Simulation summary

crystal & theory & remark & result \\
\hline
amorphous (ZnO)$_{0.438}$(GeO$_{2}$)$_{0.312}$(SiO$_{2}$)$_{0.208}$(In$_{2}$O$_{3}$)$_{0.042}$ & r2SCAN+rVV10 & a learned potential made the glass & density 4.51 g cm⁻³ \\
amorphous (HfO$_{2}$)$_{0.491}$(Al$_{2}$O$_{3}$)$_{0.132}$(La$_{2}$O$_{3}$)$_{0.126}$(TiO$_{2}$)$_{0.252}$ & r2SCAN+rVV10 & a learned potential made the glass & density 6.62 g cm⁻³ \\
amorphous ZrO$_{2}$–TiO$_{2}$ (51 mol% ZrO$_{2}$, 49 mol% TiO$_{2}$) & r2SCAN+rVV10 & a learned potential made the glass & density 4.80 g cm⁻³ \\
amorphous Sb$_{8}$Te$_{82}$Se$_{10}$ (at.%) & r2SCAN+rVV10 & a learned potential made the glass & density 5.71 g cm⁻³ \\
amorphous B64Al36 oxide & r2SCAN+rVV10 & a learned potential made the glass & density 2.265 g cm⁻³; Young modulus 58.373 GPa; mean number of nearest neighbours around a cation 3.567; average bond length 1.568 Å; formation energy -2.737 eV/atom \\
amorphous (In$_{2}$O$_{3}$)$_{0.258}$(SnO$_{2}$)$_{0.377}$(MgO)$_{0.214}$(GeO$_{2}$)$_{0.151}$ & r2SCAN+rVV10 & a learned potential made the glass & density 6.068 g cm⁻³; Young modulus 110.966 GPa; mean number of nearest neighbours around a cation 5.506; average bond length 2.074 Å; formation energy -1.921 eV/atom \\
amorphous Si$_{31}$Te$_{69}$ (at.%) & r2SCAN+rVV10 & a learned potential made the glass & density 4.454 g cm⁻³; Young modulus 16.815 GPa; ⟨CN⟩ 2.670; average bond length 2.559 Å; formation energy 0.024 eV/atom \\
amorphous Al55Si26B19 oxide & r2SCAN+rVV10 & a learned potential made the glass & density 2.644 g cm⁻³; Young modulus 95.044 GPa; mean number of nearest neighbours around a cation 4.110; average bond length 1.701 Å; formation energy -2.989 eV/atom \\